Calculated properties

Q: What does DD-PBE0 on HSE06 geometries give for Sc on Hf's site in monoclinic HfO2 (space group P21/c) (charge +1, spin 1, about C1 symmetry, nucleus: Hf with 7 O at 2.04 to 2.24 Å, 2.16 Å from the atom with the most spin) (remark: a lower, rearranged state exists)?
A: The Voronoi spin population of the atom is -0.011 electrons.

Task: estimate the r2SCAN on HSE06 geometries result for a Pt interstitial (Pt$_{\mathrm{i}}$) in 4H-silicon carbide (4H polytype, charge +1, spin 1/2, about C1 symmetry, nucleus: C with 4 Si at 1.85 to 1.91 Å, 2.68 Å from the atom with the most spin).
Answer: Voronoi spin population of the atom 0.018 electrons

Task: estimate the DD-PBE0 on HSE06 geometries result for S at a substitutional site (SSi) in diamond cubic silicon (space group Fd$\bar{3}$m) (charge +1, spin 1/2, about Td symmetry, nucleus: Si with 4 Si at 2.35 to 2.37 Å, 3.77 Å from the atom with the most spin, mean of 12 alike).
Answer: Voronoi spin population of the atom 0.009 electrons

Q: What does r2SCAN on HSE06 geometries give for a Mg–Si defect pair (MgHf–SiHf) in HZO (space group Pc) (polar orthorhombic phase, Hf and Zr in alternate (001) planes, charge -1, spin 1/2, about C1 symmetry, nucleus: Zr with 7 O at 2.10 to 2.22 Å, 2.15 Å from the atom with the most spin) (remark: this charge is never the stable one)?
A: The Voronoi spin population of the atom is -0.009 electrons.